First-principles data

Within PBE+D3(BJ), a nanosheet of HfSnS2Se2 (Pm, monoclinic) (3 layers) (remark: doubtful) is found to have a work function of 5.83 eV.

A neutral Zr-site vacancy (VZr) in monoclinic ZrO2 (P21/c, monoclinic) (24-atom cell) was studied in GGA-PBEsol, where its mean outward shift of the defect site's first shell of neighbours equals 0.219 Å and its largest shift of a host atom equals 0.751 Å.